- Ge (001) surface in P4$_3$2$_1$2, #96, film thickness: 10.7 Å, termination: H: DFT-PBE centre-to-centre vertical distance between the film's highest and lowest atoms other than hydrogen 9.258 Å, shortest distance between non-H atoms 2.443 Å
- SiGe in C2/c, (001) surface, 4.8 Å film, hydrogen-capped: DFT-r2SCAN centre-to-centre vertical distance between the film's highest and lowest atoms other than hydrogen 4.601 Å, shortest distance between non-H atoms 2.318 Å
- Si (110) surface in Ia-3, #206, film thickness: 4.7 Å, termination: H: DFT-PBE centre-to-centre vertical distance between the film's highest and lowest atoms other than hydrogen 4.618 Å, shortest distance between non-H atoms 2.322 Å
- SnGe in P63mc, (10-10) surface, 11.2 Å film, hydrogen-capped: DFT-r2SCAN centre-to-centre vertical distance between the film's highest and lowest atoms other than hydrogen 8.643 Å, shortest distance between non-H atoms 2.633 Å
- Sn (0001) surface in P6$_3$/mmc, #194, film thickness: 3.8 Å, termination: H: DFT-PBE centre-to-centre vertical distance between the film's highest and lowest atoms other than hydrogen 0.832 Å, shortest distance between non-H atoms 2.838 Å
- SnSi$_2$Ge$_3$ (11-20) surface in P3m1, #156, film thickness: 6.1 Å, termination: H: DFT-PBEsol centre-to-centre vertical distance between the film's highest and lowest atoms other than hydrogen 4.246 Å, shortest distance between non-H atoms 2.343 Å
- SiSn (100) surface in Ama2, #40, film thickness: 6.3 Å, termination: H: DFT-PBEsol centre-to-centre vertical distance between the film's highest and lowest atoms other than hydrogen 4.633 Å, shortest distance between non-H atoms 2.369 Å
- 3C-SiC (110) surface in F-43m, #216, film thickness: 6.2 Å, termination: H: DFT-r2SCAN centre-to-centre vertical distance between the film's highest and lowest atoms other than hydrogen 4.592 Å, shortest distance between non-H atoms 1.864 Å